{"compound": "Rh2TiIn", "space_group": "I4/mmm", "method": "DFT (r2SCAN)", "calculated density [g/cm³]": 9.89, "cohesive energy (E_coh) [eV atom⁻¹]": 5.26, "DOS(EF) [per eV per atom]": 0.314}